Simulation summary

Q: What does r²SCAN give for monoclinic NbTiGeSi₃ (No. 5)?
A: The electron-phonon coupling parameter is 0.199 and the electron mean free path (EMFP) at 300 K is 19.33 nm.

Task: estimate the GGA-PBEsol result for orthorhombic Mg₂SiO₄ (No. 36) ((001) biaxial strain, ε = +1.2%).
Answer: E(ε) − E(0) 2.780 meV atom⁻¹ and average in-plane normal stress (+ tensile, − compressive) 4.129 GPa

Task: estimate the HSE06+D3 result for GaCl2I (C2/m) (at 6 GPa).
Answer: unit-cell parameter a 10.96 angstrom, cell parameter along the b axis 6.574 angstrom, length of lattice vector c 6.836 angstrom, theoretical density 4.310 g/cm³, mean nearest-neighbor separation 2.233 angstrom and distance from iodine to the closest atom in its first coordination shell 2.437 angstrom

Task: estimate the PET-MAD-S 1.6 (machine-learned potential) result for hexagonal KTlSi (No. 187).
Answer: frequency of the lowest Γ-point optical mode (negative values denote imaginary frequencies) 27.41 cm^-1

Task: estimate the HSE result for rhombohedral Ca₃W₂O₉ (No. 166).
Answer: mean atomic volume 12.0 Å³ per atom

Q: What does HSE give for Cs2Cd2SSe2 (C2/m)?
A: The calculated min. direct gap is 2.313 eV.

Task: estimate the SevenNet-0 (machine-learned potential) result for CuAgCoBr4 (I-4).
Answer: formation enthalpy -0.41 eV/atom

Task: estimate the MS0 result for tetragonal ordered Co₂Ge₀.₅Si₀.₅ (No. 123) (remark: doubtful).
Answer: formation enthalpy 0.00 eV/atom